## CuAlSnSe4 (I-4)
LDA results
calculated E_gap: 0.41 eV
measured: CuAlSnSe4 (tetragonal): band gap 1.9 eV

## B19 MoIr, biaxially strained by -1% in the (001) plane
HSE results
density of states within about 0.2 eV of the Fermi energy: 0.541 states/eV per atom
mean Fermi velocity ⟨vF⟩: 6.602 10⁵ m/s
E(ε) − E(0): 6.948 meV atom⁻¹
mean biaxial stress (tension positive): -7.845 GPa